| Crystal | Case | Functional | Remark | Formation energy of the added H, relative to H₂ at 0 K, uncorrected [eV] | Electrons transferred from defect to bottom-electrode atoms (Bader) | Defect-to-top-electrode electron transfer (Bader, electrode atoms only) | Bader charge of the added H [e] |
|---|---|---|---|---|---|---|---|
| short-circuited metal-insulator-metal stack (metal: Pt(111), insulator: wurtzite Al₀.₆₇Sc₀.₃₃N(0001)) | 8 cation planes thick, ordered alloy with zigzag chains of the rarer cation, fcc Pt strained to fit the film, abrupt single-domain model, polarized from bottom to top, with one added H atom in the layer of cation plane 3 from the bottom, one per 55 Å², neutral cell | r2SCAN+rVV10 | not checked against measurements | 0.46 | 0.19 | 0.10 | 0.36 |